Simulation summary

Formula & System & Functional & Remark & Result \\
\hline
reconstructed OH-terminated amorphous Al₂O₃ surface with 0.9 HCl/nm² added & recoil ejection of Cl from the surface, kick along the outward normal to the Cl atom, which has 1 Cl-Al bond to the surface and lies 0.34 Å below the highest atom, 1.11 nm² cell at 0 K, one trajectory after a recoil of 6.255 eV & r²SCAN molecular dynamics & a learned potential made the glass & normal kinetic energy of the Cl atom at 8.8 fs 5.48 eV; normal kinetic energy of the Cl atom at 19.3 fs 4.33 eV; normal kinetic energy of the Cl atom at 29.8 fs 3.53 eV; normal kinetic energy of the Cl atom at 41.8 fs 2.93 eV; normal kinetic energy of the Cl atom at 55.3 fs 2.51 eV \\
initially bare amorphous InGaZnO₄ surface modified by 6.0 added HCl per nm² & recoil ejection of Cl from the surface, kick along the outward normal to the Cl atom, which has 1 Cl-Zn bond to the surface and lies 0.59 Å below the highest atom, 1.16 nm² cell at 0 K, one trajectory after a recoil of 5.093 eV & r²SCAN molecular dynamics & a learned potential made the glass & normal kinetic energy of the Cl atom at 101.8 fs 0.94 eV \\